DFT results

Sr<sub>4</sub>SnTe<sub>5</sub> (space group R-3m, No. 166) by HSE06 → theoretical band gap 1.98 eV
BiMgSiBO<sub>6</sub> (space group P2<sub>1</sub>/c, No. 14) by HSE06 → theoretical band gap 4.81 eV